Calculations on a neutral Ag vacancy (site 1 of 2) in Ag3Au12Cr (P4/mmm) (32-atom host supercell, chemical potentials taken from the elemental phases) with DFT (r2SCAN) yield a defect formation enthalpy ΔHf of 0.65 eV.
With DFT (r2SCAN), we obtain for a neutral Sn vacancy in Y4CSn2 (I4/mmm) (35-atom cell, from the pure elements) a defect formation enthalpy ΔHf of 3.81 eV.
Calculations on neutral H in an interstitial position in LaP2Rh2 (P3221) (30-atom host supercell, chemical potentials taken from the elemental phases) with DFT (r2SCAN) yield a defect formation enthalpy ΔHf of 0.58 eV.
Calculations on a neutral C-on-Si antisite defect (site 3 of 7) in CSi13 (Imm2) (C-rich case, periodic cell with 28 atoms) with rMS-RPBEl (remark: doubtful: it includes the strain energy of another functional's geometry) yield a defect formation enthalpy ΔHf of 2.06 eV.
With optB88-vdW, we obtain for a neutral Se vacancy (site 1 of 2) in Pd3Se4 (R-3m) (Pd-rich case, periodic cell with 28 atoms) (remark: doubtful: it includes the strain energy of another functional's geometry) a defect formation enthalpy ΔHf of 1.06 eV.
With DFT (r2SCAN), we obtain for neutral H in an interstitial position in AlBMn (C2/m) (36-atom host supercell, chemical potentials taken from the elemental phases) a defect formation enthalpy ΔHf of 0.57 eV.
Calculations on a neutral Co vacancy (next to 6 Al, 6 Co and 2 Nb) in Al5Co6Nb (Cmmm) (36-atom host supercell, chemical potentials taken from the elemental phases) with SOGGA (remark: doubtful: it includes the strain energy of another functional's geometry) yield a defect formation enthalpy ΔHf of 1.25 eV.
With DFT (PBEsol), we obtain for the neutral Au self-interstitial in AuBi3Cu5Sn3 (P3m1) (36-atom host supercell, chemical potentials taken from the elemental phases) a defect formation enthalpy ΔHf of -0.03 eV.
With DFT (LDA), we obtain for a neutral As vacancy (site 1 of 6) in Al5As6In2Sb (Cm) (42-atom host supercell, chemical potentials taken from the elemental phases) (remark: doubtful: it includes the strain energy of another functional's geometry) a defect formation enthalpy ΔHf of 4.24 eV.
Calculations on a neutral Cu interstitial in Pd3CuO6 (Cmmm) (30-atom cell, from the pure elements) with BEEF-vdW (remark: doubtful: it includes the strain energy of another functional's geometry) yield a defect formation enthalpy ΔHf of 1.47 eV.
Calculations on neutral H in an interstitial position in VW7 (P4/mmm) (V-rich case, periodic cell with 32 atoms) with DFT (r2SCAN) yield a defect formation enthalpy ΔHf of 0.52 eV.
Calculations on a neutral Sc vacancy (next to 3 As, 2 Ge and 10 Sc) in As3Ge3Sc10 (P-62m) (32-atom host supercell, chemical potentials taken from the elemental phases) with vdW-DF2 (remark: doubtful: it includes the strain energy of another functional's geometry) yield a defect formation enthalpy ΔHf of 1.50 eV.
With DFT (PBEsol), we obtain for a neutral Pt-on-B antisite defect in BLaPdPt3 (P-31m) (36-atom host supercell, chemical potentials taken from the elemental phases) a defect formation enthalpy ΔHf of 3.33 eV.
With DFT (r2SCAN), we obtain for a neutral Mo vacancy (site 2 of 2) in C2Mo2NbTa (P3m1) (24-atom host supercell, chemical potentials taken from the elemental phases) a defect formation enthalpy ΔHf of 4.01 eV.
Calculations on a neutral Se-on-W antisite defect (site 1 of 3) in ReS4Se4W3 (Pmm2) (24-atom host supercell, chemical potentials taken from the elemental phases) with hybrid DFT (HSE06) (remark: doubtful: it includes the strain energy of another functional's geometry) yield a defect formation enthalpy ΔHf of 6.02 eV.
With PET-OMAD-S+D3(BJ) (machine-learned potential), we obtain for a neutral Al vacancy (site 3 of 6) in Al3As2Sb (P1) (24-atom host supercell, chemical potentials taken from the elemental phases) a defect formation enthalpy ΔHf of 3.05 eV.
With rVV10, we obtain for a neutral S-on-In antisite (site 1 of 3) in In3Ga5Se6S2 (P3m1) (48-atom cell, from the pure elements) a defect formation enthalpy ΔHf of 1.96 eV.
Calculations on a neutral Ga vacancy (site 1 of 3) in AlAs2Ga3Sb2 (P1) (32-atom host supercell, chemical potentials taken from the elemental phases) with PET-OMat-S (machine-learned potential) yield a defect formation enthalpy ΔHf of 2.46 eV.
With r2SCAN+rVV10, we obtain for a neutral Ge-on-W antisite defect (next to 3 Ge and 7 Si) in GeMo2Si9W3 (Fmm2) (45-atom host supercell, chemical potentials taken from the elemental phases) a defect formation enthalpy ΔHf of 5.57 eV.
With DFT (PBEsol), we obtain for a neutral Br vacancy in AsBrCd3Cl2 (Pm) (28-atom host supercell, chemical potentials taken from the elemental phases) a defect formation enthalpy ΔHf of 3.10 eV.
With r2SCAN+SOC, we obtain for a neutral As-on-In antisite defect (site 1 of 5) in AlAs4In5Sb2 (P1) (24-atom host supercell, chemical potentials taken from the elemental phases) (remark: doubtful: it includes the strain energy of another functional's geometry) a defect formation enthalpy ΔHf of 1.93 eV.
Calculations on a neutral Cu-on-Fe antisite defect in quadruple perovskite Cu3Fe4LaO12 (40-atom host supercell, chemical potentials taken from the elemental phases) with DFT (r2SCAN) (remark: doubtful: the cells may differ in a second way, such as a distortion that only some of them made, so their differences needn't come from the stated change) yield a defect formation enthalpy ΔHf of 2.34 eV.
With GAM, we obtain for a neutral vanadium vacancy (site 3 of 5) in CuGe3V12 (Pmmm) (32-atom host supercell, chemical potentials taken from the elemental phases) (remark: doubtful: it includes the strain energy of another functional's geometry) a defect formation enthalpy ΔHf of 3.17 eV.
With DFT (PBEsol), we obtain for a neutral In-on-Mg antisite defect in In8Mg4Sr (C2/m) (26-atom host supercell, chemical potentials taken from the elemental phases) a defect formation enthalpy ΔHf of 0.38 eV.